DFT results

formula, space group, system, functional, remark, result
indium lead iron chloride (In2PbFeCl6), "R-3, no. 148", -, PBEsol, -, density of electronic states g(E) within roughly 0.2 eV on either side of the Fermi level 0.763 states/eV per atom; spin polarization near the Fermi level -100 %; largest on-site spin moment 3.413 μB
ordered ZrPtSi0.25Ge0.75, "Pm, no. 6", -, r2SCAN, -, ρ_calc 11.36 g/cm^3; mean nearest-neighbour distance 2.599 Å; length of lattice vector a 6.683 Å; length of lattice vector b 3.966 Å; lattice constant c 7.670 Å; lattice angle β of the conventional cell 90.32 deg
cesium cadmium iridium chloride (CsCdIrCl6), "P312, no. 149", cell parameters taken from CsMgIrCl6, LDA, -, theoretical smallest direct gap 2.239 eV
ordered Cd0.375Zn0.625S0.75Se0.25, "P3m1, no. 156", -, PBEsol, -, atomic volume 22.0 Å³/atom
titanium zinc silicide (Ti5ZnSi2), "I4/mmm, no. 139", -, PBEsol, -, density of electronic states g(E) within roughly 0.2 eV on either side of the Fermi level 0.987 states/eV per atom
W2CoPtNi2, P4mm, -, LDA, -, atomic volume 12.6 Å³/atom
MnFe intermetallic, "Cmmm, no. 65", -, MS-B86bl, doubtful, density of electronic states g(E) within roughly 0.2 eV on either side of the Fermi level 0.726 states/eV per atom; largest on-site spin moment 2.233 μB
zincblende Si0.5Ge0.5, "F-43m, no. 216", uniaxial [001] strain of -1.2%, HSE06, -, ρ_calc 3.933 g/cm^3; mean nearest-neighbour distance 2.399 Å; shortest bond length from Si to its first coordination sphere 2.399 Å; maximum distance from Si to its first-shell neighbors 2.399 Å; average lateral strain 0.323 %